DFT results

Pd2NpSi2 (space group I4/mmm, no. 139); DFT (r2SCAN); E_form -0.8 eV atom⁻¹
MnCoCs2O4 (space group I-4, no. 82); r2SCAN+rVV10; E_form -1.7 eV atom⁻¹